- m-hafnium oxide, Ag interstitial defect, charge +2, spin 1/2, about Ci symmetry, nucleus: Hf with 7 O at 2.03 to 2.25 Å and 1 Ag at 2.59 Å, 2.59 Å from the atom with the most spin, mean of 2 alike: HSE06 (remark: hardly checked against measurements for such a metal; the isotropic part lacks core polarization) principal ¹⁷⁷Hf hyperfine value (smallest in size) -8.48 MHz, principal ¹⁷⁷Hf hyperfine value (middle in size) -9.05 MHz, principal ¹⁷⁷Hf hyperfine value (largest in size) -10.6 MHz